Q: What does r2SCAN give for MgAg2MnO4 (#10)?
A: The net magnetic moment is 0.38 μB per atom.